{"compound": "SnSiGe2", "space_group": "Pmm2", "system": "neutral Si vacancy, 32-atom cell, from the pure elements", "method": "PBE", "remark": "doubtful: it includes the strain energy of another functional's geometry", "E_form [eV]": 1.4}
{"compound": "LaPd2In", "space_group": "P63/mmc", "system": "Sr substituting for La, 1 in 8", "method": "PBE", "DOS within ~0.4 eV of E_F [states/eV per atom]": 0.516}
{"compound": "CaGa2As2", "space_group": "R-3m", "system": "(11-20) surface, 4.0 Å film", "method": "PET-OMat-S (machine-learned potential)", "surface energy per unit area [J m-2]": 0.5}
{"compound": "Pd3P", "space_group": "Pnma", "system": "(010) surface, 11.1 Å film", "method": "PBEsol", "work function [eV]": 4.5}
{"compound": "ordered GaSb0.75As0.25", "space_group": "P-43m, no. 215", "method": "LDA", "DOS within ~0.4 eV of E_F [states/eV per atom]": 0.052}
{"compound": "WSeS", "space_group": "P-1, no. 2", "system": "Bi atom occupying a Se lattice site (site 1 of 2), substitution level 1/8", "method": "r2SCAN", "net magnetic moment of the simulation cell (spin only) [μB]": 0.997, "highest spin moment of any atom [μB]": 0.218}
{"compound": "CoNiIn2", "space_group": "P4/mmm, no. 123", "method": "LDA", "B_0 [GPa]": 159}
{"compound": "GeSiO4", "space_group": "P21/c", "method": "PBE0@PBE", "calculated band gap [eV]": 5.6}
{"compound": "Mg2SSe", "space_group": "C2/m", "system": "Br substituting for S, under -2.4% of biaxial strain in the (11-20) plane ({110} on the underlying cubic axes), 1 in 9", "method": "PBEsol", "remark": "doubtful", "substitution energy [eV]": 1.6}
{"compound": "TiRuO4(100)", "space_group": "P-421m, no. 113", "system": "9.3 Å thick layer", "method": "r2SCAN", "avg. NN distance r_NN [angstrom]": 1.867, "film thickness t from the outermost nuclear positions [angstrom]": 9.103, "shortest interatomic distance [angstrom]": 1.802}
{"compound": "ThCo2Sn2", "space_group": "P4/nmm, no. 129", "method": "PBEsol", "net magnetic moment μ [μ_B/atom]": 0.1}
{"compound": "SnPbGe2(11-20)", "space_group": "P3m1, no. 156", "system": "4.5 Å thick layer", "method": "PBE", "electron affinity (EA) [eV]": 4.2}
{"compound": "CdHg2Zn2Te5", "space_group": "Cm", "system": "neutral Hg-on-Zn antisite (site 2 of 2), 30-atom cell, from the pure elements", "method": "PBE+D4", "remark": "doubtful: it includes the strain energy of another functional's geometry", "E_form [eV]": 0.9}
{"compound": "Ag2LiCl2Br", "space_group": "P3m1, no. 156", "method": "PBEsol", "lattice parameter a [angstrom]": 3.847, "lattice constant c [angstrom]": 9.402}
{"compound": "PbSnI6", "space_group": "R3, no. 146", "method": "LDA", "volume [Å3/atom]": 39}
{"compound": "ordered Ga0.4Al0.6P", "space_group": "Cm, no. 8", "system": "Si atom occupying a Ga lattice site, substitution level 1/6", "method": "PET-MAD-S 1.6 (machine-learned potential)", "substitution energy [eV]": 0.7}
{"compound": "TaNbMo2Ir4Si4", "space_group": "Pm", "method": "r2SCAN", "remark": "doubtful", "energy of mixing ΔE_mix (reference states: TaMoIr2Si2 and NbMoIr2Si2, both in space group Pmc21) [meV/atom]": -0.085}
{"compound": "Pb4CdSTe4(11-20)", "space_group": "R3m, no. 160", "system": "4.4 Å thick layer", "method": "HSE06", "calculated lowest direct bandgap [eV]": 1.944}
{"compound": "ordered PtSSe0.5Te0.5", "space_group": "Pm, no. 6", "system": "Bi atom occupying a Te lattice site, substitution level 1/8", "method": "PBE+D3(BJ)", "lattice parameter a [angstrom]": 4.773, "cell parameter along the b axis [angstrom]": 3.755, "lattice constant c [angstrom]": 6.516, "average distance from the dopant site to its 3 nearest neighbors [angstrom]": 2.731, "ΔV/V (per-atom volumes) [%]": 0.546}
{"compound": "ScGaN2", "space_group": "P3m1", "system": "(11-20) surface, 5.0 Å film", "method": "PBEsol", "E_vac − E_VBM [eV]": 4.5}
{"compound": "TiMoAg2Al4", "space_group": "P4/mmm", "system": "W substituting for Mo, 1 in 4", "method": "PBE", "remark": "doubtful: it includes the strain energy of another functional's geometry", "substitution energy [eV]": 0.8}
{"compound": "TiPI", "space_group": "P3m1, no. 156", "system": "two-dimensional crystal, 1-layer-thick film", "method": "HSE06", "calculated lowest direct bandgap [eV]": 1.672}
{"compound": "Ta3CN2", "space_group": "Amm2, no. 38", "method": "WC", "DOS within ~0.2 eV of E_F [states/eV per atom]": 0.219}
{"compound": "MgZn2O3", "space_group": "Cmc21, no. 36", "system": "N atom occupying an O lattice site (site 2 of 3), dopant: N, 8.33%", "method": "PBE", "lattice parameter a [angstrom]": 3.294, "cell parameter along the b axis [angstrom]": 17.16, "lattice constant c [angstrom]": 5.227, "average distance from the dopant site to its 4 nearest neighbors [angstrom]": 1.996, "ΔV/V (per-atom volumes) [%]": 0.279}